Simulation summary

| Compound | Space group | System | Theory | Remark | Result |
|---|---|---|---|---|---|
| CuAu-I-type Ga2SbAs | - | As-on-Ga antisite defect (AsGa) | r2SCAN+rVV10 with HSE06 band edges | further charges may be stable | zero-phonon line for electron capture in charge state +1 0.40 eV; lattice relaxation energy for electron capture by the +1 charge state 0.17 eV; mean phonon energy of the q → q − 1 electron-capture transition with q = +1 18 meV; lower bound on the HR factor for electron capture at charge +1 9.4; classical barrier for electron capture by multiphonon emission at a center of charge +1 0.08 eV; PL peak position for radiative electron capture by the +1 charge state 0.23 eV |
| tetragonal HgMgSi2P4 | No. 82 | missing Si atom (VSi), Wyckoff position 2d (0, 0.5, 0.75) | r2SCAN with HSE06 band edges | further charges may be stable | zero-phonon line for electron capture in charge state +2 1.34 eV; lattice relaxation energy for electron capture by the +2 charge state 0.44 eV; mean phonon energy of the q → q − 1 electron-capture transition with q = +2 23 meV; lower bound on the HR factor for electron capture at charge +2 18.9; classical barrier for electron capture by multiphonon emission at a center of charge +2 0.46 eV; PL peak position for radiative electron capture by the +2 charge state 0.90 eV |
| cubic Al3InSb4 | No. 215 | missing Al atom (VAl) | r2SCAN+rVV10 with HSE06 band edges | further charges may be stable | zero-phonon line for electron capture in charge state -1 0.81 eV; lattice relaxation energy for electron capture by the -1 charge state 0.13 eV; mean phonon energy of the q → q − 1 electron-capture transition with q = -1 20 meV; lower bound on the HR factor for electron capture at charge -1 6.4; classical barrier for electron capture by multiphonon emission at a center of charge -1 0.94 eV; PL peak position for radiative electron capture by the -1 charge state 0.69 eV |
| orthorhombic Pd3Ta2Se8 | No. 55 | Ta-site Mo (MoTa) | r2SCAN with HSE06 band edges | - | zero-phonon line energy E_ZPL for capture of a hole by the defect with charge 0 0.80 eV; Franck-Condon shift d_FC for capture of a hole by a center of charge 0 0.05 eV; luminescence band maximum for radiative capture of a hole by the defect with charge 0 0.75 eV; emission FWHM at 300 K for hole capture in charge state 0 0.12 eV |
| orthorhombic lutetium molybdate | No. 60 | Lu-site Mg (MgLu) | r2SCAN with HSE06 band edges | - | zero-phonon line for electron capture in charge state 0 4.00 eV; lattice relaxation energy for electron capture by the 0 charge state 0.96 eV; mean phonon energy of the q → q − 1 electron-capture transition with q = 0 77 meV; lower bound on the HR factor for electron capture at charge 0 12.4; classical barrier for electron capture by multiphonon emission at a center of charge 0 2.40 eV; PL peak position for radiative electron capture by the 0 charge state 3.04 eV |
| triclinic W2La2O9 | No. 2 | O-site F (FO), Wyckoff position 2i (0.23, 0.82, 0.09) | r2SCAN with HSE06 band edges | further charges may be stable | zero-phonon line energy E_ZPL for capture of a hole by the defect with charge 0 3.57 eV; Franck-Condon shift d_FC for capture of a hole by a center of charge 0 1.04 eV; ⟨ħω⟩ (h⁺ capture, initial q = 0) 71 meV; lower bound on the HR factor for hole capture at charge 0 14.6; classical NMP hole-capture barrier (initial charge state 0) 1.55 eV; luminescence band maximum for radiative capture of a hole by the defect with charge 0 2.53 eV |
| LaGaTe2 | P21/m | interstitial H | r2SCAN+rVV10 with HSE06 band edges | further charges may be stable | zero-phonon line energy E_ZPL for capture of a hole by the defect with charge -1 0.97 eV; Franck-Condon shift d_FC for capture of a hole by a center of charge -1 0.39 eV; luminescence band maximum for radiative capture of a hole by the defect with charge -1 0.58 eV; emission FWHM at 300 K for hole capture in charge state -1 0.40 eV |
| monoclinic strontium thiocyanate | No. 15 | interstitial H atom (H_i) | r2SCAN with HSE06 band edges | - | zero-phonon line energy E_ZPL for capture of a hole by the defect with charge -1 2.58 eV; Franck-Condon shift d_FC for capture of a hole by a center of charge -1 1.00 eV; ⟨ħω⟩ (h⁺ capture, initial q = -1) 55 meV; classical NMP hole-capture barrier (initial charge state -1) 0.63 eV; luminescence band maximum for radiative capture of a hole by the defect with charge -1 1.58 eV; emission FWHM at 300 K for hole capture in charge state -1 0.62 eV |